DFT results

When rhombohedral Ga$_4$ZnAs$_4$S (R3m, No. 160) is calculated with PBEsol, the volume is 22 Å3/atom.
We ran PET-OMAD-S (machine-learned potential) on monoclinic Au$_2$Sr$_3$Ge$_2$ (C2/m, No. 12) and found that its volume is 27 Å3/atom.
When Ba2SrAu3In9 (Fmm2) is calculated with PET-OMAD-S (machine-learned potential), the volume is 27 Å3/atom.
We ran PBEsol on Ca2Al3Ga5 (C222) and found that its volume is 19 Å3/atom.